Simulation summary

Calculations on PbSi5Ge6 (P3m1, #156) ([0001] axis strained uniaxially by +3%) with PBE yield a DOS near EF (about ±0.4 eV) of 0.181 states/eV per atom, an E_strain of 6.319 meV/atom and a uniaxial tensile stress (negative in compression) of 2.346 GPa. Calculations on simple cubic Sb (starting from the Pm-3m structure) with PBE+D3(BJ) yield a DOS near EF (about ±0.4 eV) of 0.485 states/eV per atom and a relative energy vs. the R-3m polymorph of 0.00 meV/atom. With PBEsol, we obtain for TaNbW2O8 (Pm) a DOS near EF (about ±0.4 eV) of 0.395 states/eV per atom. Calculations on Ru8CuAl7 (I4/mmm) (+0.5% biaxial strain in the (001) plane) with PBEsol yield a DOS near EF (about ±0.4 eV) of 0.836 states/eV per atom, an E_strain of 0.666 meV/atom and a mean biaxial stress (tension positive) of 1.624 GPa. With PBEsol, we obtain for Hf8C5 (R-3m) (on the lattice of Ti8C5) a DOS near EF (about ±0.4 eV) of 0.359 states/eV per atom. With PBE, we obtain for TiVO4 (Pc, #7) a DOS near EF (about ±0.4 eV) of 0.358 states/eV per atom, a spin polarization around the Fermi energy of 91.95 % and a max. atomic spin moment ms of 0.910 Bohr magnetons. Calculations on TiMo3Te8 (P-6m2, #187) with vdW-DF-cx yield a DOS near EF (about ±0.4 eV) of 0.284 states/eV per atom. With rev-vdW-DF2, we obtain for CrTeO6 (Pmn21, #31) a DOS near EF (about ±0.4 eV) of 0.332 states/eV per atom. With LDA, we obtain for Mo3SnSe8 (P-6m2, #187) a DOS near EF (about ±0.4 eV) of 0.179 states/eV per atom. Calculations on Pd4Au3Ag2In3 (P-3m1) (at 12 GPa) with SCAN yield a DOS near EF (about ±0.4 eV) of 0.305 states/eV per atom. With PW91, we obtain for SnGe (Pmma, #51) a DOS near EF (about ±0.4 eV) of 0.143 states/eV per atom. Calculations on Pb3C2Ge (Pm, #6) with PBE yield a DOS near EF (about ±0.4 eV) of 0.212 states/eV per atom. Calculations on HfZr2Ti3N6 (Cm, #8) (+3% (001) biaxial strain, out-of-plane dimension fixed) with r2SCAN yield a DOS near EF (about ±0.4 eV) of 0.405 states/eV per atom, an E_strain of 36.30 meV/atom and a mean biaxial stress (tension positive) of 16.96 GPa. Calculations on MnMoC2 (P63/mmc, #194) (under an applied pressure of 3 GPa) with r2SCAN yield a DOS near EF (about ±0.4 eV) of 0.470 states/eV per atom. With r2SCAN, we obtain for MnSe (F-43m) (no spin) (remark: doubtful) a DOS near EF (about ±0.4 eV) of 0.935 states/eV per atom. With r2SCAN, we obtain for Pd2NiB3 (Cmcm, #63) ([010] axis strained uniaxially by +1%) a DOS near EF (about ±0.4 eV) of 0.292 states/eV per atom. Calculations on Ag9CuIn2Sn4 (Cm) (+3% uniaxial strain along [100]) with LDA yield a DOS near EF (about ±0.4 eV) of 0.287 states/eV per atom. Calculations on Mo4Cr4CN7 (P3m1, #156) (+2% (0001) biaxial strain, out-of-plane dimension fixed) with PBE (remark: doubtful) yield a DOS near EF (about ±0.4 eV) of 0.626 states/eV per atom, an E_strain of 16.80 meV/atom and a mean biaxial stress (tension positive) of 13.97 GPa. Calculations on TiMoS2Se2 (P3m1, #156) ([11-20] axis strained uniaxially by +1.5%) with LDA (remark: doubtful: the average over energy may be far from the value at the Fermi level itself, and can even change the other way) yield a DOS near EF (about ±0.4 eV) of 0.297 states/eV per atom. Calculations on Ti5CoSb2 (I4/mcm) (+3% biaxial strain in the (100) plane, other dimensions held) with PBE yield a DOS near EF (about ±0.4 eV) of 1.359 states/eV per atom, an E_strain of 24.55 meV/atom and a mean biaxial stress (tension positive) of 6.846 GPa. With AM05, we obtain for CSi5 (P-6m2) a DOS near EF (about ±0.4 eV) of 0.132 states/eV per atom. Calculations on TiCo6Ge6 (P6/mmm, #191) (biaxial ε∥ = -3.6%, (11-20) plane) with r2SCAN yield a DOS near EF (about ±0.4 eV) of 0.588 states/eV per atom. With WC, we obtain for Pt3PdSi2 (Amm2, #38) (biaxial ε∥ = +2%, (010) plane) a DOS near EF (about ±0.4 eV) of 0.189 states/eV per atom. With PBEsol, we obtain for Au4In7Sb (Amm2) (+1.5% uniaxial strain along [010]) (remark: doubtful) a DOS near EF (about ±0.4 eV) of 0.327 states/eV per atom. Calculations on Fe2SnPb (P-6m2, #187) with PBEsol yield a DOS near EF (about ±0.4 eV) of 0.878 states/eV per atom, a spin polarization around the Fermi energy of -27.70 % and a max. atomic spin moment ms of 2.002 Bohr magnetons. With LDA, we obtain for PdSe2 (Pbca, #61) a DOS near EF (about ±0.4 eV) of 0.574 states/eV per atom. With r2SCAN, we obtain for TiMo2NbO8 (C2/m) (remark: not the ground state) a DOS near EF (about ±0.4 eV) of 0.340 states/eV per atom, a spin polarization around the Fermi energy of 44.77 % and a max. atomic spin moment ms of 1.519 Bohr magnetons. With vdW-DF-C09, we obtain for HfZr2NbO8 (P-4m2, #115) (remark: doubtful) a DOS near EF (about ±0.4 eV) of 0.251 states/eV per atom. Calculations on W3ReSe8 (P-6m2, #187) with LDA yield a DOS near EF (about ±0.4 eV) of 0.256 states/eV per atom and a max. atomic spin moment ms of 0.000 Bohr magnetons. Calculations on TiZr2Ta5Si4 (Cmm2) (-3% uniaxial strain along [010], other dimensions held) with r2SCAN yield a DOS near EF (about ±0.4 eV) of 0.538 states/eV per atom, an E_strain of 17.59 meV/atom and a uniaxial tensile stress (negative in compression) of -11.73 GPa. With LDA, we obtain for InGaSe2 (P4/ncc) (remark: doubtful) a DOS near EF (about ±0.4 eV) of 0.120 states/eV per atom. Calculations on Ti2NbVO8 (Pmmm, #47) with r2SCAN yield a DOS near EF (about ±0.4 eV) of 0.325 states/eV per atom, a spin polarization around the Fermi energy of 64.10 % and a max. atomic spin moment ms of 1.139 Bohr magnetons.